Simulation summary

- tungsten [Im-3m, #229], ordered P-for-W substitution (1 per 16 W sites), W15P (Pm-3m), neutral cell: r2SCAN (remark: good to about 1 Å³) volume change per P atom relative to the pure host -4.3 Å3